Calculated properties

## BaAgZn2Ga (Imm2), at 3 GPa
LDA results
density of states within about 0.2 eV of the Fermi energy: 0.482 states/eV per atom

## Mg2AgAlSe4 (I-42m)
r²SCAN results
directionally averaged hole effective mass (harmonic mean): 1.620 m0

## Y4Si3GeO14 (Pm)
r²SCAN results
V/N: 13.1 A^3/atom

## Ag4SnBi (P4/mmm)
PET-OMat-S (machine-learned potential) results
arithmetic mean of the Voigt and Reuss shear moduli: 9.97 GPa
E_Hill: 28.44 GPa
second-order elastic constant C11: 67.09 GPa
second-order elastic constant C12: 63.90 GPa
second-order elastic constant C13: 58.53 GPa
second-order elastic constant C33: 85.14 GPa

## Cu5Co (P4/mmm)
HSE06 results
V/N: 12.1 A^3/atom

## Ti2ZrO6 (Cm), external pressure of 5 GPa
PBEsol results
calculated minimum direct band gap: 2.991 eV

## Cd2GeTe4 (I-4)
WC results
calculated VBM–CBM gap: 0.30 eV

## CaK2IBr3 (Cm), under uniaxial strain of +1% in the [010] direction
r²SCAN results
static dielectric constant: 7.1

## TaLaCa2O6 (R-3), external pressure of 5 GPa
OFR2 results
calculated VBM–CBM gap: 3.85 eV

## AuLaO2 (R-3m), biaxial ε_∥ = +1.5%, (0001) plane
BLYP results
V/N: 21.2 A^3/atom

## RhNi3 (Pm-3m)
r²SCAN results
calculated VBM–CBM gap: 0.00 eV

## SrMgS2O8 (P-3m1)
r²SCAN+rVV10 results
V/N: 13.0 A^3/atom

## Pt3Mg5 (Cmmm)
r²SCAN results
enthalpy of formation: -0.72 eV per atom

## Al3Cu3Ir2NiHf3 (Imm2)
r²SCAN results
enthalpy of formation: -0.64 eV per atom

## BeSe (P42/mnm)
RS-DDH results
calculated minimum direct band gap: 4.533 eV
experiment: BeSe (zincblende, F-43m): smallest direct gap 5.5 eV (direct gap at zone centre)

## Cu2HgSrAs2 (P-3m1)
PBEsol results
remark: without LO-TO splitting
highest Γ-point phonon frequency: 190 cm⁻¹

## AlGa3InN5 (R3m)
PBEsol results
remark: doubtful
orientationally averaged electronic relative permittivity ε_r,∞: 6.404
n_avg (long-wavelength limit, mean over directions): 2.531

## VTi2Se4Te2 (C2/m)
r²SCAN+rVV10 results
density: 5.660 g cm⁻³
mean NN distance: 2.563 Å
unit cell dimension a: 6.197 Å
unit cell dimension b: 10.72 Å
lattice constant c: 6.343 Å
interaxial angle β in the conventional cell: 91.31 degrees

## Pd2NiPt6Co3 (P-1)
EAM (force field) results
arithmetic mean of the Voigt and Reuss shear moduli: 70.59 GPa
E_Hill: 193.8 GPa
highest Gamma-point phonon wavenumber of the calculated cell: 237.7 cm⁻¹
Voigt-Reuss-Hill Poisson ratio ν_VRH: 0.372
longitudinal wave velocity of the polycrystalline aggregate: 4.582 km s⁻¹
shear sound speed (polycrystalline): 2.067 km s⁻¹

## HgMgS2 (P3m1), under uniaxial strain of +2.25% in the [1-100] direction
r²SCAN results
lowest zone-centre optic mode frequency (negative when imaginary): 21.38 cm⁻¹

## AlCu2Mn (Fm-3m), keeping the MnNi2Al lattice
HISS results
magnetic moment: 1.05 Bohr magnetons per atom
experiment: unstrained AlCu2Mn (L2_1, Fm-3m): saturation moment per atom 1.03 μB

## ZrAgGa2 (P4/mmm)
PBEsol results
lowest zone-centre optic mode frequency (negative when imaginary): 95.21 cm⁻¹

## AlGa2Mn3 (Cmmm)
r²SCAN+rVV10 results
enthalpy of formation: -0.29 eV per atom

## Al2Ga3N4P (Cm), biaxial ε_∥ = +1%, (010) plane
r²SCAN results
unit cell dimension a: 10.97 Å
unit cell dimension b: 3.270 Å
lattice constant c: 8.126 Å
density: 4.622 g cm⁻³
mean NN distance: 1.978 Å
distance from phosphorus to the closest atom in its first coordination shell: 2.244 Å